Simulation summary

trigonal tellurium, interstitial B atom (Bᵢ) by hybrid DFT (HSE06) (remark: this charge state isn't settled) => B–Te nearest-neighbour bond length for charge +3 2.20 Å, B–Te nearest-neighbour bond length for charge +1 2.18 Å, B–Te nearest-neighbour bond length for charge 0 2.20 Å, B–Te nearest-neighbour bond length for charge -1 2.21 Å